Computed values

rev-vdW-DF2 predicts that the reaction AlH3(N(CH3)3)* → AlH3* + N(CH3)3* on Al-terminated θ-CuAl2(001) (remark: this method puts whole depositions too far uphill) has a reaction energy (each species adsorbed separately) of 0.20 eV.
RPBE//rev-vdW-DF2 predicts that Mo–CH₃NCH₂ bond cleavage in adsorbed Mo(CH₃NCH₂), giving Mo* + CH₃NCH₂*, on Mo(110) (remark: this method puts whole depositions too far uphill) has a reaction energy (each species adsorbed separately) of -0.21 eV.
r2SCAN+rVV10//rev-vdW-DF2 gives the elementary step CH₃CCH* → CH₃CC* + H* over Al/Ni-terminated NiAl(110) with 12.8 Al adatoms per nm² (0.94 nm² cell) (remark: not checked against measurements) a reaction energy (each species adsorbed separately) of 0.92 eV.
RPBE//rev-vdW-DF2 predicts that (CH₃)₃CNH* → (CH₃)₃CN* + H* on the Si-terminated TaSi₂(101̄2) surface (remark: not checked against measurements) has a reaction energy (each species adsorbed separately) of 0.42 eV.